DFT results

| compound | case | method | remark | initial-state O 1s binding energy relative to the average for oxygen in the defect-free film [eV] | ΔEB(O 1s, initial state) with respect to the same site in the defect-free cell [eV] |
|---|---|---|---|---|---|
| a-InGaZnO4 (low density, 5.53 g/cc) | O atom (bonded to 1 In and 2 Ga; 3.80 Å from the defect) at interstitial H (charge -1; as H on metal; nearest metals Zn at 1.8 Å, In at 1.9 Å, Ga at 2.6 Å, Zn at 2.7 Å and Ga at 3.4 Å) | r2SCAN | not checked against measurements; a learned potential made the glass; usually not the lowest form at this charge; without the cell's charged background, about 0.2 eV higher per unit of positive charge; with the core hole its sign may differ | -0.29 | 0.15 |